| crystal | space group | functional | remark | ΔE_mix vs. P-3m1 HfSe₂ and P-3m1 HfTe₂ [meV per atom] |
|---|---|---|---|---|
| trigonal ordered HfTe₀.₅Se₁.₅ | P3m1, #156 | MACE-MPA-0 (machine-learned potential) | doubtful: it includes the strain energy of another functional's geometry | 4.004 |